Calculated properties

Calculations on LiK2BiBr6 (space group R-3) (on the lattice of LiK2BiCl6) with HISS (remark: without LO-TO splitting) yield a maximum zone-center phonon frequency (no LO-TO splitting) of 302 cm⁻¹.